Calculated properties

Pmn21 Cu2CdSiS4(110) on R-3m RbTbS2(10-11) by r2SCAN+rVV10 with HSE06 band edges (remark: 4f levels left out) => valence offset (film less substrate) 0.503 eV, conduction offset (film less substrate) -0.264 eV
Cu2GaAlS4 [I-4] by DFT-r2SCAN => electronic permittivity by r2SCAN 6.65
Li2S(110) (Fm-3m)/CuInS2(110) (I-42d) by r2SCAN+rVV10 with HSE06 band edges => valence offset (film less substrate) -1.30 eV, conduction offset (film less substrate) 1.84 eV
RhSi on a HfO2 substrate by r2SCAN with HSE06 band edges (remark: a learned potential made the glass; doubtful) => hole barrier 3.80 eV
ZnSTe (6.25% Te)/AlP heterostructure, pseudomorphic on ZnS(110) by HSE06 + spin-orbit coupling => hole barrier from the first layer into the second -0.328 eV, calculated first layer's gap 2.88 eV, calculated second layer's gap 2.02 eV
Sr3P2O8(0001) (R-3m)/SnS2(0001) (P-3m1) by r2SCAN+rVV10 with HSE06 band edges => valence offset (film less substrate) 0.976 eV, conduction offset (film less substrate) 6.23 eV
AlGaAs (56.25% Al)/GaAsP (12.5% P) heterostructure, pseudomorphic on GaAs(001) by HSE06 + spin-orbit coupling => electron barrier from the first layer into the second -0.261 eV, hole barrier from the first layer into the second -0.295 eV, calculated first layer's gap 1.96 eV, calculated second layer's gap 1.40 eV
MgSc2S4(100) (Fd-3m) with a Pt(100) (Fm-3m) overlayer, coincidence cell 2 by r2SCAN+rVV10 (remark: this method failed a lab check: work of separation) => work of separation 2.21 J/m²